Computed values

Mn1 Ni2 [I41/amd] by r2SCAN meta-GGA -> net moment 1.6 μB/atom
Li2 Na3 Np1 O6 [C2/m] by r²SCAN+SOC -> valence spin splitting 0.00 meV, valence spin splitting coefficient α 0.00 eV Å, conduction spin splitting 0.00 meV, conduction spin splitting coefficient α 0.00 eV Å
Cl3 F1 Np1 [C2/m] by r²SCAN+rVV10 -> mean electron mass 5.90 m_e
BaSrSn2 [Pmc21] by r2SCAN meta-GGA -> mean Bader charge (Ba) 1.16 e, mean Bader charge (Sr) 1.34 e, mean Bader charge (Sn) -1.25 e
C1 La2 Mo2 Si2 [C2/m] by r2SCAN meta-GGA -> reflectance (450 nm) 47 %, reflectance (550 nm) 49 %, reflectance (633 nm) 49 %, reflectance (650 nm) 49 %
Y4Co2Pd [Cm] by r2SCAN meta-GGA -> states at the Fermi level per eV per atom of its element (Y 4d) 0.66, states at the Fermi level per eV per atom of its element (Co 3d) 0.56, states at the Fermi level per eV per atom of its element (Pd 4d) 0.087
Sn2 Ti8 W1 [Immm] by r2SCAN meta-GGA -> mean Bader basin volume (Ti) 13.7 Å³, mean Bader basin volume (W) 29.4 Å³, mean Bader basin volume (Sn) 30.4 Å³
C14H4N2O8Zn2 [P42/mnm] by r²SCAN+rVV10 -> hole mass (in the ab plane) 8.8 m_e, hole mass (along c) 25 m_e